DFT results

SnZrS3Te [P3m1] by LAK (remark: doubtful: it includes the strain energy of another functional's geometry) => formation enthalpy -0.97 eV per atom
UPdSb2 (uranium palladium antimonide) [P4/nmm] by HSE12 => D(E) averaged from about 0.4 eV below to about 0.4 eV above E_F 0.342 states/eV per atom, largest single-site spin moment (m_max) 2.000 μ_B
TiCoGe (titanium cobalt germanide) [P-62m] by r2SCAN meta-GGA (remark: doubtful: it relaxed to a cell whose proportions differ from the given one's by over 8%) => magnetic moment per atom 0.53 μB/atom
CuO (copper oxide) [R3m] by rSCAN => calculated band gap 0.00 eV
Hf2SnSiO8 [P2/m] by MACE-MPA-0 (machine-learned potential) => G_VRH 96.09 GPa, Hill Young's modulus E_H 248.1 GPa, VRH Poisson's ratio 0.291, polycrystalline P-wave velocity 6.534 km s⁻¹, polycrystalline shear wave velocity 3.546 km s⁻¹, Debye temperature from elastic constants 522.8 K
Zn2MoO4 (zinc molybdenum oxide) [C2/c], +2.4% uniaxial deformation along [010], cell otherwise fixed by r2SCAN meta-GGA => mean distance to the closest neighbouring atom 1.867 Å, minimum distance from Mo to its nearest neighbors 1.774 Å, distance from molybdenum to the furthest atom in its first coordination sphere 1.883 Å
Y5N (yttrium nitride) [R-3m], -2.25% uniaxial deformation along [1-100], cell otherwise fixed by r2SCAN meta-GGA => D(E) averaged from about 0.2 eV below to about 0.2 eV above E_F 0.980 states/eV per atom, strain energy per atom 4.999 meV atom⁻¹, σ (uniaxial, tension positive) -2.638 GPa
CeCoSi [P4/nmm] by LDA (VWN) => magnetic moment per atom 0.00 μB/atom